According to HSE06+D3(BJ), NbW2S5Te (Cm) has a mean density of states in a window of roughly ±0.4 eV centred on E_F of 0.277 states/eV per atom.
According to PBEsol+D3, a free-standing 2D crystal of monoclinic Bi2 Sb4 Se1 Te8 (Cm) (2 monolayers) (remark: doubtful) has an IP of 4.82 eV.